Simulation summary

triclinic CuMn2Ti3P6O24 [P1] was studied in r2SCAN+U, where its site moments (Cu) equals -0.76 μB. tetragonal ordered Hf0.5Ti0.5PdCuIn [P-4m2] was studied in DFT-r2SCAN, where its plasma frequency equals 3.62 eV, its rms Fermi velocity equals 4.42 ×10⁵ m/s, its resistivity times mean free path equals 17.5 ×10⁻¹⁶ Ω m², its lowest plasma frequency equals 3.50 eV, its highest plasma frequency equals 3.67 eV and its resistivity times mean free path along best axis equals 16.9 ×10⁻¹⁶ Ω m².